At the revTPSS level, InAl2N2As (P3m1, no. 156) shows a density of states within about 0.2 eV of the Fermi energy of 0.114 states/eV per atom.
According to GAM, ordered In0.25Sc0.75N (Imm2, no. 44) has an orientationally averaged effective hole mass (harmonic average) of 0.458 m0.
At the r²SCAN-L level, Ga3SbN2As2 (Pm, no. 6) (cell parameters taken from Ga3AlN2As2) shows a calculated band gap of 0.00 eV.
At the r2SCAN level, Ga4AlN2As3 (R3m, no. 160) (ε_[1-100] = +2%, uniaxial) shows a V/N of 17.9 A^3/atom.